crystal; space group; functional; volume [Å³ per atom]
silver tin selenide Ag2SnSe3; Imm2; r2SCAN+rVV10; 27